CaPS₃, germanium substituting for phosphorus in a sheet, substituted fraction x = 1/6 by HSE06 (remark: doubtful: the cell's symmetry or starting geometry may have kept it from a lower structure) → mean dopant–neighbour distance over the 4 closest atoms 2.262 Å
infinite-layer CaCuO₂, tin substituting for copper, 12.5% Sn doping by r2SCAN (remark: doubtful: the cells may differ in a second way, such as a distortion that only some of them made, so their differences needn't come from the stated change) → mean dopant–neighbour distance over the 4 closest atoms 2.006 Å
orthorhombic ordered In₀.₅Ga₀.₅As₀.₇₅Sb₀.₂₅ (Pmm2, #25), germanium substituting for gallium (next to 4 As), substituted fraction x = 1/8 by r2SCAN (remark: doubtful: the k-mesh, or the interpolation on it, may be too coarse) → mean dopant–neighbour distance over the 4 closest atoms 2.536 Å
beta-NaFeO2-type magnesium silicon nitride, gold substituting for silicon, 25% Au doping by r2SCAN (remark: doubtful: the cells may differ in a second way, such as a distortion that only some of them made, so their differences needn't come from the stated change) → mean dopant–neighbour distance over the 4 closest atoms 2.126 Å
orthorhombic As₂BaSrZn (Cmc2₁, #36), antimony substituting for zinc, substituted fraction x = 1/6 by r2SCAN (remark: doubtful: the result may have an error that comes from the set-up or the analysis) → mean dopant–neighbour distance over the 4 closest atoms 2.942 Å
orthorhombic magnesium orthosilicate (Cmc2₁, #36), cadmium substituting for magnesium (4-fold site), substituted fraction x = 1/20 by HSE06 (remark: doubtful: a label or description may not fit the structure that was computed) → mean dopant–neighbour distance over the 4 closest atoms 2.207 Å
chalcopyrite zinc tin antimonide, carbon substituting for antimony, substituted fraction x = 1/16 by r2SCAN → mean dopant–neighbour distance over the 4 closest atoms 2.132 Å, relative change in volume per atom -4.920 %
m-lanthanum vanadate, indium substituting for vanadium, 25% In doping by HSE06 → mean dopant–neighbour distance over the 4 closest atoms 2.106 Å, relative change in volume per atom 6.115 %